First-principles data

r²SCAN predicts that an isolated sheet of ordered GaSe0.25S0.75 (ΔL/L0 = +1.6% along the in-plane direction orthogonal to a shortest lattice vector, other dimensions clamped) (remark: doubtful) has a CBM depth below vacuum of 3.79 eV.

LDA (VWN) predicts that KO3RbSn2 (space group R-3m) (biaxially strained by -0.5% in the (0001) plane) has a calculated minimum direct energy gap of 0.904 eV.

PBE predicts that berlinite AlPO4 (space group P3121) has a me* of 0.52 m0.

PBEsol predicts that InO3Sc (space group R32) has a calculated band gap Eg of 2.89 eV.

PBE gives AlGeMo6 (space group Pm-3) a mass per unit volume of 9.186 g/cm³, an average nearest-neighbor distance of 2.553 Å, a lattice constant a of 4.961 Å and an average Ge-site bond length (12 nearest neighbors) of 2.773 Å.

PBEsol gives I2KLiO8 (space group R-3m) (at a pressure of 7.5 GPa) a volume per atom of 13.2 Å3/atom.

PET-OMAD-S (machine-learned potential) predicts that As4B2Ga3Sb (space group R3m) (biaxially strained by -1% in the (0001) plane) has an E_strain of 1.830 meV per atom and a mean in-plane normal stress in the tension-positive convention of -1.461 GPa.

PET-MAD-S 1.6 (machine-learned potential) predicts that Ag2Al4PdZn (space group Amm2) (biaxially strained by -0.8% in the (010) plane) has a volume per atom of 15.9 Å3/atom.